Computed values

Q: What does revPBE+D3(BJ) give for Bi3Sb3Se2STe6 in Cm (remark: doubtful: it includes the strain energy of another functional's geometry)?
A: The energy of mixing from BiSbSeTe2 and BiSbSTe2 in the R3m structure is 2.797 meV/atom.